First-principles data

Ga on Zn's site next to Zn on Ga's site in InGaZnO4 [P2/m] (Ga and Zn ordered in rows, charge +1, spin 1/2, about C1 symmetry, nucleus: O with 1 Ga at 1.95 Å and 2 Zn at 2.04 to 2.07 Å, with the most spin) was studied in DD-PBE0 on HSE06 geometries, where its isotropic ¹⁷O hyperfine coupling a equals -50.4 MHz, its axial ¹⁷O hyperfine coupling b (A∥ = a + 2b) equals -116 MHz, its quadrupole coupling eQVzz/h of ¹⁷O equals -11.8 MHz and its net spin on the atom (in its Voronoi cell) equals 0.752 electrons.

The reaction O-H* + HfCl4 → O-HfCl3* + HCl at a full inhibitor layer of butylphosphonic acid (bound by BuPO3H2 + OH* → PC4H10O3* + H2O; 3.4 per nm²), less one molecule per cell, on amorphous SiO2 surface with an OH density of 4.1 nm⁻² (1.45 nm² slab cell, gas phase at 10 Pa) was studied in transition-state theory on HSE06-D3(BJ)//r2SCAN+rVV10 (remark: not checked against measurements; one patch of a glass that a learned potential made; the slab has a lower form; with estimated vibrations), where its log10 of the rate constant of the reaction from the adsorbed state in s⁻¹ (250 °C) equals 1.4.

cyclo[CCHCHCHCHCH]_ad + O_ad → cyclo[CCCHCHCHCH]_ad + OH_ad on the (10-15) surface of Ru was studied in harmonic transition-state theory on RPBE//rev-vdW-DF2, where its log10 of the forward rate constant in s⁻¹ (200 °C, per site at unit coverages) equals -3.4, its log10 of the forward rate constant in s⁻¹ (300 °C, per site at unit coverages) equals -0.5, its log10 of the forward rate constant in s⁻¹ (400 °C, per site at unit coverages) equals 1.5 and its log10 of the backward rate constant in s⁻¹ (300 °C, per site at unit coverages) equals 2.5.